Computed values

r²SCAN predicts that H in an interstitial position in CoSi2 [Fm-3m, no. 225] (most stable site, H next to 1 Co) has a lowest of the three local vibrational mode energies of H (host atoms fixed) of 76 meV, a H LVM energy (middle of 3 modes, fixed host) of 76 meV and a highest vibrational mode energy ħω of H (host atoms fixed) of 262 meV.